Computed values

Q: What does DFT-r2SCAN give for an O atom (bonded to 1 In, 1 Ga and 2 Zn; 3.19 Å from the defect) at interstitial H (charge -1; as a hydroxyl; nearest metals Ga at 2.4 Å, Ga at 2.5 Å, Zn at 2.8 Å, Ga at 2.9 Å and Ga at 3.1 Å) in amorphous InGaZnO4 (remark: not checked against measurements; a learned potential made the glass; metals trap two of the electrons, and in HSE06 such forms are almost never as stable as charge +1; without the cell's charged background, about 0.2 eV higher per unit of positive charge; with the core hole its sign may differ)?
A: The initial-state O 1s binding-energy shift (relative to its element's mean in the defect-free film) is 0.05 eV and the initial-state O 1s binding-energy shift (relative to the same atom without the defect) is 0.09 eV.